{"formula": "Zn2SSe", "sg": "P3m1", "case": "P substituting for S (site 4 of 4), 8.33% P", "xc": "DFT-PBEsol", "a [angstrom]": 3.879, "lattice constant c [angstrom]": 25.54, "average bond length at the dopant site (4 nearest neighbors) [angstrom]": 2.301, "volumetric strain based on volume per atom [%]": 0.009}